DFT results

formula; case; functional; remark; result
a-HfO2 (6.7 OH/nm²); "reaction O-[C4H12NSi]* + HfCpCl3 → O-Hf(C5H5)Cl2* + [C4H12NSi]Cl (HfCpCl3 = trichloro(cyclopentadienyl)hafnium) at a full inhibitor layer of bis(dimethylamino)dimethylsilane (bound by SiMe2(NMe2)2 + H* → SiC4H12N* + C2H7N; 1.7 per nm²), 1.19 nm² periodic slab model"; optB88-vdW//r2SCAN+rVV10; "not checked against measurements; an unconfirmed saddle; one patch of a glass that a learned potential made"; "transition-state energy relative to the separated reactants 1.27 eV; ETS − EIS, with the adsorbed state as initial state (IS) 2.00 eV"
a-SiO2 (4.1 OH/nm²); "reaction [C5H13O2Si]* + Ru(PhEt)(Et-chd) → [C5H13O2Si]Ru(PhEt)* + Et-chd (Ru(PhEt)(Et-chd) = (1-ethyl-1,4-cyclohexadiene)(ethylbenzene)ruthenium) at a full inhibitor layer of trimethoxy(propyl)silane (bound by Si(nPr)(OMe)3 + H* → SiC5H13O2* + CH4O; 2.8 per nm²), 1.45 nm² periodic slab model"; rev-vdW-DF2//r2SCAN+rVV10; "not checked against measurements; from a constrained structure, not a true saddle; one patch of a glass that a learned potential made; the constraint may raise the top; the slab has a lower form; the true top may be higher"; transition-state energy relative to the separated reactants 2.42 eV
bare ruthenium(0001); "reaction Ru(EtCp)(dmpd) → C14H19Ru* + H* (by C-H scission; Ru(EtCp)(dmpd) = (2,4-dimethylpentadienyl)(ethylcyclopentadienyl)ruthenium), 1.01 nm² periodic slab model"; optB88-vdW//r2SCAN+rVV10; "r2SCAN+rVV10 missed its lab check on barriers; a lower path may exist"; transition-state energy relative to the separated reactants -1.05 eV
amorphous Si3N4 with 4.3 NH2 and 4.3 NH per nm²; reaction N-H* + WCl5 → N-WCl4* + HCl, 1.16 nm² cell; r2SCAN+rVV10; "this method missed its lab check on barriers; its edge-sharing tetrahedra may be unusually reactive; one patch of a glass that a learned potential made; other bonds change too; the slab has a lower form"; transition-state energy relative to the separated reactants -1.44 eV
bare tungsten(110); "reaction MoO2Cl2 → MoOCl2* + O* at a full inhibitor layer of 3-hexyne (bound by hexyne → C6H9* + ½ H2; 3.4 per nm²), 1.48 nm² periodic slab model"; optB88-vdW//r2SCAN+rVV10; "not checked against measurements; from a constrained structure, not a true saddle; the top may be a constrained point on the way into the layer"; "transition-state energy relative to the separated reactants -0.14 eV; TS energy on the inhibited surface relative to that on the uninhibited surface, each at its best site 4.15 eV"
a-Al2O3 (7.2 OH/nm²); "reaction MoCl5 → MoCl4* + Cl* at a full inhibitor layer of dichlorodimethylsilane (bound by SiMe2Cl2 + H* → SiC2H6Cl* + HCl; 3.6 per nm²), 1.11 nm² periodic slab model"; r2SCAN+rVV10; "not checked against measurements; a surface atom is drawn up, over an unknown barrier; an inhibitor lifts off the surface, over an unknown barrier; includes a rearrangement of the surface; one patch of a glass that a learned potential made; other bonds change too; the slab has a lower form; the top may be a constrained point on the way into the layer"; "transition-state energy relative to the separated reactants 3.03 eV; TS energy on the inhibited surface relative to that on the uninhibited surface, each at its best site 4.79 eV"
amorphous silicon oxycarbide with 9% C and no H (modelled as Si42C10O64); reaction Si-C + H2 → Si-H + H-C of one molecule with one Si-C bond, mean over 3 typical bonds; rev-vdW-DF2 on r2SCAN+rVV10 geometries; "barely checked against measurements; the glass is a bond-switching model; probably about 0.2 eV too low, to judge by coupled cluster on molecules"; "barrier height ΔE‡ relative to the infinitely separated molecule and glass 3.11 eV; E_act with respect to the molecule's most favorable state next to the bond 2.56 eV"
amorphous TiO2 with 4.1 OH per nm²; "reaction MoCl5 → MoCl4* + Cl* at a full inhibitor layer of acetylacetone (enol) (bound by Hacac + OH* → C5H7O2* + H2O; 2.0 per nm²), 1.46 nm² cell"; r2SCAN+rVV10; "not checked against measurements; from a constrained structure, not a true saddle; one patch of a glass that a learned potential made; the top may be a constrained point on the way into the layer"; "transition-state energy relative to the separated reactants -0.80 eV; TS energy on the inhibited surface relative to that on the uninhibited surface, each at its best site 0.61 eV"